1. elementary step *SiHBr2 → *SiHBr + *Br on tetragonal-phase MoSi2(110) with mixed Mo/Si termination: rev-vdW-DF2 (remark: the saddle has no imaginary mode on a rigid slab; the saddle is mainly another motion than the bond's breaking) transition-state Br–Si bond length for the bond being broken 3.86 angstrom, net Bader charge of the adsorbate at the transition state -0.73 e, ZPE correction to the forward barrier -0.02 eV